Calculations on La2PdCuO6 in R-3 (+3% biaxial strain in the (0001) plane) with r2SCAN yield a mean atomic volume of 12.6 Å^3/atom.
Calculations on MnAl2B2 in P4/mbm with r2SCAN yield a D(E) averaged from about 0.2 eV below to about 0.2 eV above EF of 0.375 states/eV per atom, a spin polarization near the Fermi level of -61.55 %, a GH of 89.88 GPa, an isotropic Young's modulus in the Voigt–Reuss–Hill (VRH) scheme of 229.8 GPa, an elastic stiffness constant C11 of 405.3 GPa and an elastic stiffness constant C12 of 82.31 GPa.
With HSE06, we obtain for LaAuS2 in Pnnm a mean atomic volume of 25.7 Å^3/atom.
With PBEsol, we obtain for Y2GaAlN4 in C2/m (+1% uniaxial strain along [010]) (remark: doubtful) a conduction-band effective mass of 0.37 m₀.
Calculations on MgIrRhAl in F4̄3m (under biaxial strain of +1% in the (001) plane) with SOGGA yield a mean atomic volume of 13.9 Å^3/atom.
Calculations on RbScS₂ in P6₃/mmc with WC yield a conduction-band effective mass of 0.67 m₀.
With optB86b-vdW, we obtain for Fe₃Co₄Mn₃ in P3m1 a D(E) averaged from about 0.2 eV below to about 0.2 eV above EF of 1.610 states/eV per atom, a spin polarization near the Fermi level of -39.51 % and a largest local magnetic moment (spin contribution) of 3.036 Bohr magnetons.
Calculations on Li₃GaH₆ in C2/m with PBEsol yield a computed energy band gap of 0.72 eV.
With AM05, we obtain for YbPt in Pm-3m (+2.4% biaxial strain in the (111) plane, other dimensions held) an average Fermi velocity of 0.352 10⁵ m/s.
With PBEsol+D3, we obtain for CsBe₄As₃ in P4/mmm (uniaxially strained by +3% along [001]) (remark: doubtful: the gap is so narrow that the bands may be inverted) a conduction-band effective mass of 0.36 m₀.
Calculations on Al₅N₂P₂As in I4̄m2 with vdW-DF3-opt1 (remark: doubtful: it includes the strain energy of another functional's geometry) yield a formation energy of -0.72 eV/atom.
Calculations on M'-LuTaO4 in P2/c (-2% biaxial strain in the (100) plane) with PET-MAD-S 1.6 (machine-learned potential) yield an E_strain of 8.591 meV per atom and a direction-averaged in-plane stress σip (positive for tension) of -5.944 GPa.
With PBEsol+D3(BJ), we obtain for Se₂I in C2/m (remark: doubtful: the gap is so narrow that the bands may be crossed or inverted) a computed energy band gap of 0.10 eV.
With r²SCAN-L, we obtain for cubic antiperovskite Ca₃GeO (under 2 GPa) a median of the energy distribution of optical transitions of 2.211 eV.
With PBEsol, we obtain for AuAgS₄ in P2/c a mean atomic volume of 19.6 Å^3/atom.
Calculations on AgIn₈ in I4/mmm (under 2 GPa) with BLYP yield a D(E) averaged from about 0.2 eV below to about 0.2 eV above EF of 0.440 states/eV per atom.